Ga_As near the Al₂O₃/As-terminated GaAs(001) interface, 1.5 Å into the GaAs from interface 2, the lower As-terminated (001) face of GaAs against Al2O3, at a site bonded to 1 Al + 1 As + 2 Ga / HSE06 (remark: one site in one model; shallow levels aren't counted; includes a wider rearrangement of the stack) / q(EF = E_VBM), GaAs: 2 e / equilibrium charge state with EF at the conduction band edge of GaAs: -2 e